First-principles data

crystal, space group, method, result
Zr4Ti3, P63/m, r2SCAN, interband part of Im ε(ω) at a photon energy of 0.5 eV 79; interband part of Im ε(ω) at a photon energy of 0.75 eV 69; interband part of Im ε(ω) at a photon energy of 1 eV 55; interband part of Im ε(ω) at a photon energy of 1.25 eV 45; interband part of Im ε(ω) at a photon energy of 1.5 eV 34; interband part of Im ε(ω) at a photon energy of 2 eV 28
AgLa5Te8, I-4, r2SCAN+rVV10 shifted to the HSE06 gap, ordinary refractive index at 589 nm 4.36; refractive index n in the crystallographic c direction at λ = 589 nm 4.11
CuRhCoGe, F-43m, r2SCAN, real dielectric function ε_1(633 nm) -3.6; absorptive part ε_2 of the complex permittivity for 633 nm light 16
GdPSeS3, P2_1/m, r2SCAN+rVV10 shifted to the HSE06 gap, "refractive index at 8° from [001] at a wavelength of 589 nm 2.46; refractive index n along [010] at λ = 589 nm 2.55; n (λ = 589 nm, E nearly ⊥ bc) 2.63"